Formula & Case & Theory & Remark & Result \\
\hline
uncovered Cu(100) substrate & one impact of a neutral 50 eV Ar atom, target at 0 K, bombarded at normal incidence, line of incidence 0.95 and 1.75 Å from two Cu atoms in the top surface plane, depth zero at the highest host atom, negative on the vacuum side & r2SCAN molecular dynamics & one trajectory, not a mean & potential energy gain after 373.1 fs 15.06 eV; potential energy gain after 627.8 fs 8.67 eV \\
the reaction Cu(P(CH3)3)(acac)(g) + 3 Al(C2H5)3(g) → CuAl2(s) + Al(C2H5)2(acac)(g) + P(CH3)3(g) + 7/2 C2H4(g) + 7/2 C2H6(g) & acac: acetylacetonate & CCSD(T) with measured sublimation enthalpies and rev-vdW-DF2's formation energy of the solid & - & reaction enthalpy at 298 K -2.34 eV \\